ZnGeCSe (I2₁2₁2₁, No. 24) (under biaxial strain of +4.5% in the (100) plane) was studied in PBEsol, where its maximum distance from Ge to its first-shell neighbors equals 1.978 Å and its strain along the (100) plane normal equals -5.321 %. TiVO₄ (Pc, No. 7) (under biaxial strain of -3% in the (010) plane) was studied in PET-OMat-S (machine-learned potential), where its volume equals 10 Å³ per atom. IrHf₂VO₈ (Cmm2, No. 35) (same cell size and shape as IrHf₂NbO₈) was studied in LDA (remark: doubtful: the gap is so narrow that the bands may be crossed or inverted), where its theoretical minimum direct band gap equals 0.167 eV. LiSbTe₂ (P3̄m1, No. 164) (under uniaxial strain of -2% in the [0001] direction) was studied in PBEsol, where its total energy per atom referenced to zero strain equals 1.465 meV atom⁻¹ and its uniaxial stress (+ tensile, − compressive) equals -0.831 GPa. 15R-ZnS ([112̄0]–[11̄00] shear strain: +4.5%) was studied in PBEsol, where its average nearest-neighbor distance equals 2.313 Å, its shortest Zn–neighbor distance in the first coordination shell equals 2.313 Å and its maximum distance from Zn to its first-shell neighbors equals 2.330 Å. CoAl3 (P4/mmm) was studied in r2SCAN, where its formation energy equals -0.2 eV atom⁻¹. Experimentally, CoAl3 (phase not stated) has a formation enthalpy of -36.4 kcal/mol (298 K). Within r2SCAN, GaAlWO₆ (P4̄2₁m, No. 113) is found to have a direction-averaged hole mass m_h (harmonic mean) of 1.718 m0. PtNiCu₄Ga₄ (P4mm, No. 99) was studied in PW91, where its formation energy equals -0.1 eV atom⁻¹.